- Au₃In₂Bi [C2/m, #12], (010) surface, 8.1 Å slab: PBEsol+D3(BJ) average DOS within approximately ±0.2 eV of the Fermi level 0.377 states/eV per atom
- MoGeSi [I4mm, #107]: revPBE average DOS within approximately ±0.2 eV of the Fermi level 0.130 states/eV per atom
- ZrTiSe4 [P2/m], sheet, 2 layers: LDA (remark: doubtful) average DOS within approximately ±0.2 eV of the Fermi level 0.184 states/eV per atom
- PdNiSi [P-62m, #189], (10-10) surface, 15.9 Å slab: PBE average DOS within approximately ±0.2 eV of the Fermi level 0.314 states/eV per atom
- TiMoC₂ [R-3m, #166], (11-20) surface, 6.1 Å slab: WC average DOS within approximately ±0.2 eV of the Fermi level 0.523 states/eV per atom
- Li₄Ag₂PbBi [R3m, #160]: PBE+D3 average DOS within approximately ±0.2 eV of the Fermi level 0.203 states/eV per atom
- Bi-I, (10-11) surface, 11.1 Å slab: PBE (remark: doubtful) average DOS within approximately ±0.2 eV of the Fermi level 0.247 states/eV per atom
- rock-salt NbC [Fm-3m]: LDA average DOS within approximately ±0.2 eV of the Fermi level 0.374 states/eV per atom, ⟨v_F⟩ 7.978 10⁵ m/s
- Ti₂Te₂P [R-3m, #166]: LDA average DOS within approximately ±0.2 eV of the Fermi level 0.463 states/eV per atom
- CrMnB₈ [C2/m, #12], (100) surface, 5.4 Å slab: r2SCAN+rVV10 average DOS within approximately ±0.2 eV of the Fermi level 0.225 states/eV per atom, near-E_F spin polarization -45.34 %, largest atomic spin magnetic moment 2.762 μB
- NbWGe2Si2 [C2/m], (100) surface, 16.3 Å film: rVV10 average DOS within approximately ±0.2 eV of the Fermi level 0.460 states/eV per atom
- HfTiNbN₃ [Imm2, #44], (010) surface, 6.5 Å slab: vdW-DF average DOS within approximately ±0.2 eV of the Fermi level 0.317 states/eV per atom
- SnGe [C2/m], (100) surface, 5.4 Å film: PBEsol (remark: doubtful) average DOS within approximately ±0.2 eV of the Fermi level 0.454 states/eV per atom
- Hf₂CSi [Pmn2₁, #31], (100) surface, 9.6 Å slab: RPBE average DOS within approximately ±0.2 eV of the Fermi level 0.381 states/eV per atom
- In [Im-3m, #229], (110) surface, 13.5 Å slab: PBE (remark: doubtful) average DOS within approximately ±0.2 eV of the Fermi level 0.532 states/eV per atom
- SnGeSe4 [P2/m], sheet, 2 layers: PBE+D3(BJ) (remark: doubtful) average DOS within approximately ±0.2 eV of the Fermi level 0.103 states/eV per atom
- MgMnN₂ [I-42d, #122], (110) surface, 4.8 Å slab: RPBE (remark: doubtful) average DOS within approximately ±0.2 eV of the Fermi level 0.580 states/eV per atom
- BaCu [P6₃/mmc, #194], (10-10) surface, 11.6 Å slab: r2SCAN average DOS within approximately ±0.2 eV of the Fermi level 0.738 states/eV per atom
- CrSi [P2₁3, #198], (001) surface, 9.1 Å slab: PBE (remark: doubtful) average DOS within approximately ±0.2 eV of the Fermi level 1.001 states/eV per atom
- TaNbN2 [Imm2], (100) surface, 8.8 Å film: LDA average DOS within approximately ±0.2 eV of the Fermi level 0.535 states/eV per atom
- 4H hexagonal Ag: SCC-DFTB (tight binding) average DOS within approximately ±0.2 eV of the Fermi level 0.339 states/eV per atom, ⟨v_F⟩ 11.52 10⁵ m/s
- TiSi [Cmmm]: PBE average DOS within approximately ±0.2 eV of the Fermi level 0.571 states/eV per atom, ⟨v_F⟩ 4.663 10⁵ m/s
- TaW₂CN₂ [Amm2, #38], (010) surface, 8.8 Å slab: r2SCAN+rVV10 average DOS within approximately ±0.2 eV of the Fermi level 0.405 states/eV per atom
- NiAs2, (001) film, about 9 Å thick, with Fe for the outermost Ni: PBEsol average DOS within approximately ±0.2 eV of the Fermi level 0.563 states/eV per atom, near-E_F spin polarization -6.45 %, largest atomic spin magnetic moment 1.293 μB